DFT results

binary-encounter-Bethe (BEB) theory on Hartree-Fock orbitals with an ωB97M-V threshold predicts that gaseous HfCl3(StBu) (name: (tert-butanethiolato)trichlorohafnium) (remark: not checked against measurements; Hartree-Fock's electronic state may differ from DFT's) has a total electron-impact ionization cross section Q_ion(70 eV) of 25.8 Å², a total electron-impact ionization cross section Q_ion(100 eV) of 25.0 Å², a total electron-impact ionization cross section Q_ion(200 eV) of 19.6 Å², a total electron-impact ionization cross section Q_ion(500 eV) of 11.3 Å² and a total electron-impact ionization cross section Q_ion(1000 eV) of 6.84 Å².
binary-encounter-Bethe (BEB) theory on Hartree-Fock orbitals with an ωB97M-V threshold predicts that gaseous Hf(iPr)Cl3 (name: trichloro(isopropyl)hafnium) (remark: not checked against measurements; Hartree-Fock's electronic state may differ from DFT's) has a total electron-impact ionization cross section Q_ion(70 eV) of 20.4 Å², a total electron-impact ionization cross section Q_ion(100 eV) of 19.8 Å², a total electron-impact ionization cross section Q_ion(200 eV) of 15.6 Å², a total electron-impact ionization cross section Q_ion(500 eV) of 9.06 Å² and a total electron-impact ionization cross section Q_ion(1000 eV) of 5.47 Å².
binary-encounter-Bethe (BEB) theory on Hartree-Fock orbitals with an ωB97M-V threshold predicts that gaseous YH(vinyl)2 (name: hydridodivinylyttrium) (remark: not checked against measurements; Hartree-Fock's electronic state may differ from DFT's) has a total electron-impact ionization cross section Q_ion(70 eV) of 14.8 Å², a total electron-impact ionization cross section Q_ion(100 eV) of 14.2 Å², a total electron-impact ionization cross section Q_ion(200 eV) of 11.0 Å², a total electron-impact ionization cross section Q_ion(500 eV) of 6.35 Å² and a total electron-impact ionization cross section Q_ion(1000 eV) of 3.83 Å².
binary-encounter-Bethe (BEB) theory on Hartree-Fock orbitals with an ωB97M-V threshold predicts that gaseous HfCp(OH)3 (name: (cyclopentadienyl)trihydroxohafnium) (remark: not checked against measurements; Hartree-Fock's electronic state may differ from DFT's) has a total electron-impact ionization cross section Q_ion(70 eV) of 19.3 Å², a total electron-impact ionization cross section Q_ion(100 eV) of 19.2 Å², a total electron-impact ionization cross section Q_ion(200 eV) of 15.8 Å², a total electron-impact ionization cross section Q_ion(500 eV) of 9.56 Å² and a total electron-impact ionization cross section Q_ion(1000 eV) of 5.87 Å².
binary-encounter-Bethe (BEB) theory on Hartree-Fock orbitals with an ωB97M-V threshold predicts that gaseous SiCpMe (name: (cyclopentadienyl)(methyl)silicon) (remark: not checked against measurements) has a total electron-impact ionization cross section Q_ion(70 eV) of 17.7 Å², a total electron-impact ionization cross section Q_ion(100 eV) of 16.9 Å², a total electron-impact ionization cross section Q_ion(200 eV) of 13.0 Å², a total electron-impact ionization cross section Q_ion(500 eV) of 7.48 Å² and a total electron-impact ionization cross section Q_ion(1000 eV) of 4.50 Å².
binary-encounter-Bethe (BEB) theory on Hartree-Fock orbitals with an ωB97M-V threshold gives gaseous BCl2(Me-amd) (name: dichloro(N,N'-dimethylacetamidinato)borane) (remark: not checked against measurements) a total electron-impact ionization cross section Q_ion(70 eV) of 21.3 Å², a total electron-impact ionization cross section Q_ion(100 eV) of 20.8 Å², a total electron-impact ionization cross section Q_ion(200 eV) of 16.5 Å², a total electron-impact ionization cross section Q_ion(500 eV) of 9.69 Å² and a total electron-impact ionization cross section Q_ion(1000 eV) of 5.87 Å².
binary-encounter-Bethe (BEB) theory on Hartree-Fock orbitals with an ωB97M-V threshold predicts that gaseous BMe2(NEtMe) (name: (ethylmethylamino)dimethylborane) (remark: not checked against measurements) has a total electron-impact ionization cross section Q_ion(70 eV) of 17.9 Å², a total electron-impact ionization cross section Q_ion(100 eV) of 17.4 Å², a total electron-impact ionization cross section Q_ion(200 eV) of 13.8 Å², a total electron-impact ionization cross section Q_ion(500 eV) of 8.09 Å² and a total electron-impact ionization cross section Q_ion(1000 eV) of 4.90 Å².
binary-encounter-Bethe (BEB) theory on Hartree-Fock orbitals with an ωB97M-V threshold gives gaseous MoCl2 (name: molybdenum dichloride) (remark: not checked against measurements; Hartree-Fock's electronic state may differ from DFT's) a total electron-impact ionization cross section Q_ion(70 eV) of 11.1 Å², a total electron-impact ionization cross section Q_ion(100 eV) of 10.7 Å², a total electron-impact ionization cross section Q_ion(200 eV) of 8.35 Å², a total electron-impact ionization cross section Q_ion(500 eV) of 4.86 Å² and a total electron-impact ionization cross section Q_ion(1000 eV) of 2.93 Å².
binary-encounter-Bethe (BEB) theory on Hartree-Fock orbitals with an ωB97M-V threshold gives gaseous ReCl3 (name: rhenium trichloride) (remark: not checked against measurements; Hartree-Fock's electronic state may differ from DFT's) a total electron-impact ionization cross section Q_ion(70 eV) of 13.4 Å², a total electron-impact ionization cross section Q_ion(100 eV) of 13.0 Å², a total electron-impact ionization cross section Q_ion(200 eV) of 10.2 Å², a total electron-impact ionization cross section Q_ion(500 eV) of 5.97 Å² and a total electron-impact ionization cross section Q_ion(1000 eV) of 3.61 Å².
binary-encounter-Bethe (BEB) theory on Hartree-Fock orbitals with an ωB97M-V threshold predicts that gaseous MnBr(CO)4 (name: bromotetracarbonylmanganese) (remark: not checked against measurements; its ionization threshold is unsure; Hartree-Fock's electronic state may differ from DFT's) has a total electron-impact ionization cross section Q_ion(70 eV) of 16.0 Å², a total electron-impact ionization cross section Q_ion(100 eV) of 16.4 Å², a total electron-impact ionization cross section Q_ion(200 eV) of 14.1 Å², a total electron-impact ionization cross section Q_ion(500 eV) of 8.86 Å² and a total electron-impact ionization cross section Q_ion(1000 eV) of 5.54 Å².
binary-encounter-Bethe (BEB) theory on Hartree-Fock orbitals with an ωB97M-V threshold predicts that gaseous IrH(PF3)4 (name: hydridotetrakis(trifluorophosphine)iridium) (remark: not checked against measurements; Hartree-Fock's electronic state may differ from DFT's) has a total electron-impact ionization cross section Q_ion(70 eV) of 22.6 Å², a total electron-impact ionization cross section Q_ion(100 eV) of 24.2 Å², a total electron-impact ionization cross section Q_ion(200 eV) of 22.0 Å², a total electron-impact ionization cross section Q_ion(500 eV) of 14.5 Å² and a total electron-impact ionization cross section Q_ion(1000 eV) of 9.19 Å².
binary-encounter-Bethe (BEB) theory on Hartree-Fock orbitals with an ωB97M-V threshold gives gaseous WOI (name: iodooxotungsten) (remark: not checked against measurements; Hartree-Fock's electronic state may differ from DFT's) a total electron-impact ionization cross section Q_ion(70 eV) of 10.7 Å², a total electron-impact ionization cross section Q_ion(100 eV) of 10.2 Å², a total electron-impact ionization cross section Q_ion(200 eV) of 7.94 Å², a total electron-impact ionization cross section Q_ion(500 eV) of 4.62 Å² and a total electron-impact ionization cross section Q_ion(1000 eV) of 2.79 Å².
binary-encounter-Bethe (BEB) theory on Hartree-Fock orbitals with an ωB97M-V threshold gives gaseous MoCl2(OMe) (name: dichloro(methoxo)molybdenum) (remark: not checked against measurements; Hartree-Fock's electronic state may differ from DFT's) a total electron-impact ionization cross section Q_ion(70 eV) of 14.3 Å², a total electron-impact ionization cross section Q_ion(100 eV) of 14.1 Å², a total electron-impact ionization cross section Q_ion(200 eV) of 11.3 Å², a total electron-impact ionization cross section Q_ion(500 eV) of 6.73 Å² and a total electron-impact ionization cross section Q_ion(1000 eV) of 4.10 Å².
binary-encounter-Bethe (BEB) theory on Hartree-Fock orbitals with an ωB97M-V threshold gives gaseous ZrCl2Br (name: bromodichlorozirconium) (remark: not checked against measurements; Hartree-Fock's electronic state may differ from DFT's) a total electron-impact ionization cross section Q_ion(70 eV) of 13.9 Å², a total electron-impact ionization cross section Q_ion(100 eV) of 13.3 Å², a total electron-impact ionization cross section Q_ion(200 eV) of 10.2 Å², a total electron-impact ionization cross section Q_ion(500 eV) of 5.86 Å² and a total electron-impact ionization cross section Q_ion(1000 eV) of 3.52 Å².
binary-encounter-Bethe (BEB) theory on Hartree-Fock orbitals with an ωB97M-V threshold predicts that gaseous FeCl2(CO)3 (name: tricarbonyldichloroiron) (remark: not checked against measurements; Hartree-Fock's electronic state may differ from DFT's; a ground state's spin is unsure) has a total electron-impact ionization cross section Q_ion(70 eV) of 16.2 Å², a total electron-impact ionization cross section Q_ion(100 eV) of 16.3 Å², a total electron-impact ionization cross section Q_ion(200 eV) of 13.7 Å², a total electron-impact ionization cross section Q_ion(500 eV) of 8.49 Å² and a total electron-impact ionization cross section Q_ion(1000 eV) of 5.29 Å².
binary-encounter-Bethe (BEB) theory on Hartree-Fock orbitals with an ωB97M-V threshold predicts that gaseous N2H (name: diazenyl radical) (remark: not checked against measurements) has a total electron-impact ionization cross section Q_ion(70 eV) of 3.36 Å², a total electron-impact ionization cross section Q_ion(100 eV) of 3.42 Å², a total electron-impact ionization cross section Q_ion(200 eV) of 2.89 Å², a total electron-impact ionization cross section Q_ion(500 eV) of 1.77 Å² and a total electron-impact ionization cross section Q_ion(1000 eV) of 1.10 Å².
binary-encounter-Bethe (BEB) theory on Hartree-Fock orbitals with an ωB97M-V threshold predicts that gaseous Si(nBu)F2 (name: butyldifluorosilicon) (remark: not checked against measurements) has a total electron-impact ionization cross section Q_ion(70 eV) of 14.3 Å², a total electron-impact ionization cross section Q_ion(100 eV) of 14.3 Å², a total electron-impact ionization cross section Q_ion(200 eV) of 11.8 Å², a total electron-impact ionization cross section Q_ion(500 eV) of 7.13 Å² and a total electron-impact ionization cross section Q_ion(1000 eV) of 4.38 Å².
binary-encounter-Bethe (BEB) theory on Hartree-Fock orbitals with an ωB97M-V threshold gives gaseous Co(CO)3(NO) (name: tricarbonyl(nitrosyl)cobalt) (remark: not checked against measurements; its ionization threshold is unsure; Hartree-Fock's electronic state may differ from DFT's; spin-contaminated) a total electron-impact ionization cross section Q_ion(70 eV) of 11.5 Å², a total electron-impact ionization cross section Q_ion(100 eV) of 12.3 Å², a total electron-impact ionization cross section Q_ion(200 eV) of 11.1 Å², a total electron-impact ionization cross section Q_ion(500 eV) of 7.35 Å² and a total electron-impact ionization cross section Q_ion(1000 eV) of 4.69 Å².
binary-encounter-Bethe (BEB) theory on Hartree-Fock orbitals with an ωB97M-V threshold predicts that gaseous Te(NH2)2 (name: diamidotellurium) (remark: not checked against measurements) has a total electron-impact ionization cross section Q_ion(70 eV) of 10.1 Å², a total electron-impact ionization cross section Q_ion(100 eV) of 9.55 Å², a total electron-impact ionization cross section Q_ion(200 eV) of 7.35 Å², a total electron-impact ionization cross section Q_ion(500 eV) of 4.22 Å² and a total electron-impact ionization cross section Q_ion(1000 eV) of 2.54 Å².
binary-encounter-Bethe (BEB) theory on Hartree-Fock orbitals with an ωB97M-V threshold gives gaseous RhMeCl2 (name: dichloro(methyl)rhodium) (remark: not checked against measurements; Hartree-Fock's electronic state may differ from DFT's; a ground state's spin is unsure) a total electron-impact ionization cross section Q_ion(70 eV) of 13.3 Å², a total electron-impact ionization cross section Q_ion(100 eV) of 13.0 Å², a total electron-impact ionization cross section Q_ion(200 eV) of 10.4 Å², a total electron-impact ionization cross section Q_ion(500 eV) of 6.20 Å² and a total electron-impact ionization cross section Q_ion(1000 eV) of 3.78 Å².
binary-encounter-Bethe (BEB) theory on Hartree-Fock orbitals with an ωB97M-V threshold predicts that gaseous GeH(OH) (name: hydrido(hydroxo)germanium) (remark: not checked against measurements) has a total electron-impact ionization cross section Q_ion(70 eV) of 5.68 Å², a total electron-impact ionization cross section Q_ion(100 eV) of 5.44 Å², a total electron-impact ionization cross section Q_ion(200 eV) of 4.24 Å², a total electron-impact ionization cross section Q_ion(500 eV) of 2.47 Å² and a total electron-impact ionization cross section Q_ion(1000 eV) of 1.49 Å².
binary-encounter-Bethe (BEB) theory on Hartree-Fock orbitals with an ωB97M-V threshold gives gaseous MoCl3Br2 (name: dibromotrichloromolybdenum) (remark: not checked against measurements; its ionization threshold is unsure; Hartree-Fock's electronic state may differ from DFT's) a total electron-impact ionization cross section Q_ion(70 eV) of 20.1 Å², a total electron-impact ionization cross section Q_ion(100 eV) of 19.3 Å², a total electron-impact ionization cross section Q_ion(200 eV) of 14.9 Å², a total electron-impact ionization cross section Q_ion(500 eV) of 8.61 Å² and a total electron-impact ionization cross section Q_ion(1000 eV) of 5.17 Å².
binary-encounter-Bethe (BEB) theory on Hartree-Fock orbitals with an ωB97M-V threshold gives gaseous Pt(PF3)4 (name: tetrakis(trifluorophosphine)platinum) (remark: not checked against measurements; Hartree-Fock's electronic state may differ from DFT's) a total electron-impact ionization cross section Q_ion(70 eV) of 22.6 Å², a total electron-impact ionization cross section Q_ion(100 eV) of 24.2 Å², a total electron-impact ionization cross section Q_ion(200 eV) of 22.1 Å², a total electron-impact ionization cross section Q_ion(500 eV) of 14.5 Å² and a total electron-impact ionization cross section Q_ion(1000 eV) of 9.23 Å².
binary-encounter-Bethe (BEB) theory on Hartree-Fock orbitals with an ωB97M-V threshold predicts that gaseous IrO (name: iridium monoxide) (remark: not checked against measurements; Hartree-Fock's electronic state may differ from DFT's; a ground state's spin is unsure) has a total electron-impact ionization cross section Q_ion(70 eV) of 7.24 Å², a total electron-impact ionization cross section Q_ion(100 eV) of 7.16 Å², a total electron-impact ionization cross section Q_ion(200 eV) of 5.92 Å², a total electron-impact ionization cross section Q_ion(500 eV) of 3.62 Å² and a total electron-impact ionization cross section Q_ion(1000 eV) of 2.23 Å².
binary-encounter-Bethe (BEB) theory on Hartree-Fock orbitals with an ωB97M-V threshold predicts that gaseous SnEt2Cl2 (name: dichlorodiethyltin) (remark: not checked against measurements) has a total electron-impact ionization cross section Q_ion(70 eV) of 20.5 Å², a total electron-impact ionization cross section Q_ion(100 eV) of 19.7 Å², a total electron-impact ionization cross section Q_ion(200 eV) of 15.3 Å², a total electron-impact ionization cross section Q_ion(500 eV) of 8.78 Å² and a total electron-impact ionization cross section Q_ion(1000 eV) of 5.27 Å².
binary-encounter-Bethe (BEB) theory on Hartree-Fock orbitals with an ωB97M-V threshold predicts that gaseous GaMe3(SMe2) (name: (dimethyl sulfide)trimethylgallium) (remark: not checked against measurements) has a total electron-impact ionization cross section Q_ion(70 eV) of 21.7 Å², a total electron-impact ionization cross section Q_ion(100 eV) of 21.0 Å², a total electron-impact ionization cross section Q_ion(200 eV) of 16.5 Å², a total electron-impact ionization cross section Q_ion(500 eV) of 9.76 Å² and a total electron-impact ionization cross section Q_ion(1000 eV) of 5.97 Å².
binary-encounter-Bethe (BEB) theory on Hartree-Fock orbitals with an ωB97M-V threshold predicts that gaseous Ge(NH2)2 (name: diamidogermanium) (remark: not checked against measurements; its ionization threshold is unsure) has a total electron-impact ionization cross section Q_ion(70 eV) of 8.67 Å², a total electron-impact ionization cross section Q_ion(100 eV) of 8.32 Å², a total electron-impact ionization cross section Q_ion(200 eV) of 6.48 Å², a total electron-impact ionization cross section Q_ion(500 eV) of 3.75 Å² and a total electron-impact ionization cross section Q_ion(1000 eV) of 2.26 Å².
binary-encounter-Bethe (BEB) theory on Hartree-Fock orbitals with an ωB97M-V threshold gives gaseous GaClBr (name: bromochlorogallium) (remark: not checked against measurements) a total electron-impact ionization cross section Q_ion(70 eV) of 9.90 Å², a total electron-impact ionization cross section Q_ion(100 eV) of 9.42 Å², a total electron-impact ionization cross section Q_ion(200 eV) of 7.32 Å², a total electron-impact ionization cross section Q_ion(500 eV) of 4.34 Å² and a total electron-impact ionization cross section Q_ion(1000 eV) of 2.68 Å².
binary-encounter-Bethe (BEB) theory on Hartree-Fock orbitals with an ωB97M-V threshold gives gaseous IrH(CO)4 (name: tetracarbonylhydridoiridium) (remark: not checked against measurements; Hartree-Fock's electronic state may differ from DFT's) a total electron-impact ionization cross section Q_ion(70 eV) of 15.2 Å², a total electron-impact ionization cross section Q_ion(100 eV) of 15.5 Å², a total electron-impact ionization cross section Q_ion(200 eV) of 13.2 Å², a total electron-impact ionization cross section Q_ion(500 eV) of 8.25 Å² and a total electron-impact ionization cross section Q_ion(1000 eV) of 5.13 Å².
binary-encounter-Bethe (BEB) theory on Hartree-Fock orbitals with an ωB97M-V threshold gives gaseous TeMe(SiH3) (name: methyl(silyl)tellurium) (remark: not checked against measurements) a total electron-impact ionization cross section Q_ion(70 eV) of 12.7 Å², a total electron-impact ionization cross section Q_ion(100 eV) of 11.7 Å², a total electron-impact ionization cross section Q_ion(200 eV) of 8.57 Å², a total electron-impact ionization cross section Q_ion(500 eV) of 4.74 Å² and a total electron-impact ionization cross section Q_ion(1000 eV) of 2.80 Å².
binary-encounter-Bethe (BEB) theory on Hartree-Fock orbitals with an ωB97M-V threshold gives gaseous MoCl4(NCMe) (name: (acetonitrile)tetrachloromolybdenum) (remark: not checked against measurements; Hartree-Fock's electronic state may differ from DFT's) a total electron-impact ionization cross section Q_ion(70 eV) of 22.5 Å², a total electron-impact ionization cross section Q_ion(100 eV) of 21.9 Å², a total electron-impact ionization cross section Q_ion(200 eV) of 17.3 Å², a total electron-impact ionization cross section Q_ion(500 eV) of 10.1 Å² and a total electron-impact ionization cross section Q_ion(1000 eV) of 6.10 Å².
binary-encounter-Bethe (BEB) theory on Hartree-Fock orbitals with an ωB97M-V threshold gives gaseous La(SiH3)Cl2 (name: dichloro(silyl)lanthanum) (remark: not checked against measurements; Hartree-Fock's electronic state may differ from DFT's) a total electron-impact ionization cross section Q_ion(70 eV) of 16.3 Å², a total electron-impact ionization cross section Q_ion(100 eV) of 15.3 Å², a total electron-impact ionization cross section Q_ion(200 eV) of 11.5 Å², a total electron-impact ionization cross section Q_ion(500 eV) of 6.46 Å² and a total electron-impact ionization cross section Q_ion(1000 eV) of 3.85 Å².